PBE gives GeSiO4 (space group C2, No. 5) a volume of 16.1 Å³/atom.

SevenNet-0 (machine-learned potential) gives TiTaN2 (space group P4/mmm, No. 123) a volume of 10.3 Å³/atom.

PBE gives orthorhombic stannous fluoride a hole mass (harmonic mean over directions) of 1.622 m_e.

PBEsol predicts that TaVS5 (space group P2/m, No. 10) has a lattice constant a of 4.616 Å, a lattice constant b of 4.121 Å, a lattice constant c of 14.78 Å, a density of 4.635 g/cm³, a mean distance to the nearest neighbour of 2.290 Å and a β of the conventional cell of 90.92 °.

PBEsol gives zinc thiogallate (ZnGa2S4) (space group Aem2, No. 39) a volume of 20.6 Å³/atom.

PBE predicts that La2NiO4 (space group I4/mmm) has a net moment of 0.16 μB/atom.

PBEsol gives NaAgHgTe2 (space group P-4m2, No. 115) a lowest optical phonon at the zone centre (negative if imaginary) of 32.07 cm⁻¹.

HSE06@PBE gives Sr2HfZrO6 (space group P4/mcc) a calculated band gap of 5.64 eV.

In the lab, Fe (Im-3m) shows a bulk modulus of 160 GPa (bcc). PBEsol predicts that bcc iron has a bulk modulus of 214 GPa.

rSCAN predicts that alpha-MoSi2 (space group I4/mmm) (-0.8% uniaxial strain along [110]) has a calculated band gap of 0.00 eV.

LDA predicts that Pt3Cd3AlAs (space group Pmm2, No. 25) (remark: doubtful: it includes the strain energy of another functional's geometry) has an energy of formation of -0.32 eV/atom.

When Cu2HgSnS4 (I-42m) is measured, the melting point is 1118 K. PBEsol predicts that velikite (Cu2HgSnS4) has a melting point of 861.8 K.

LAK gives La4Mn3FeSi4 (space group Pmm2, No. 25) (+1.5% biaxial strain in the (001) plane) a density of states within about 0.4 eV of the Fermi level of 0.797 states/eV per atom, a spin polarisation near the Fermi level of -34.59 % and a largest spin moment on one atom of 3.190 μB.

LDA gives Hg5S2Se2Te (space group R3m) a volume of 27.9 Å³/atom.

LDA gives NiCu4Al5 (space group C2/m) (remark: doubtful: it includes the strain energy of another functional's geometry) an energy of formation of -0.31 eV/atom.

When SnO2 (rutile, P42/mnm) is measured, the highest zone-centre phonon is 777 cm⁻¹ (single crystal, B2g mode). LDA gives anatase-type tin dioxide (remark: without LO-TO splitting) a top optical phonon of 746 cm-1.